Simulation summary

According to DFT-LDA, Li12TaBi3O16 (space group R3m) (remark: doubtful: it includes the strain energy of another functional's geometry) has an energy of mixing from Li3BiO4 and Li3TaO4 in the I-43m structure of 2.239 meV/atom.